Simulation summary

With r²SCAN, we obtain for the GaZnBaF$_{7}$(100) surface (space group P2$_{1}$/c) a surface energy γ of 0.53 J m⁻².
With r²SCAN, we obtain for the Cs$_{3}$BP$_{2}$(11-1) surface (space group C2/c) a surface energy γ of 0.17 J m⁻².
With r²SCAN, we obtain for the alpha-thorium disilicide(112) surface a surface energy γ of 0.92 J m⁻².
Calculations on the TaGeSi(11-21) surface (space group P3$_{2}$12) with r²SCAN yield a surface energy γ of 1.72 J m⁻².
With r²SCAN, we obtain for the AuRh$_{2}$Ce(331) surface (space group Fm-3m) a surface energy γ of 0.89 J m⁻².
With r2SCAN+rVV10, we obtain for the Ag$_{3}$Zr$_{2}$(105) surface (space group P4/nmm) a surface energy γ of 1.81 J m⁻².
With r2SCAN+rVV10, we obtain for the (110) surface of Ga4SnAs2Te (space group I-42m) a surface energy γ of 0.68 J m⁻².
With r²SCAN, we obtain for the (001) surface of RhAs2 (space group P21/c) a surface energy γ of 1.13 J m⁻².
With r2SCAN+rVV10, we obtain for the CdBa$_{2}$Se$_{3}$(101) surface (space group Pnma) a surface energy γ of 0.60 J m⁻².
Calculations on the Sb$_{4}$Te$_{5}$S(010) surface (space group Cm) with r2SCAN+rVV10 yield a surface energy γ of 0.49 J m⁻².
With r²SCAN, we obtain for the Zr$_{5}$Hf$_{3}$N$_{8}$(01-12) surface (space group R-3m) a surface energy γ of 1.62 J m⁻².
With r2SCAN+rVV10, we obtain for the Bi$_{2}$SbTe(10-14) surface (space group R-3m) a surface energy γ of 0.39 J m⁻².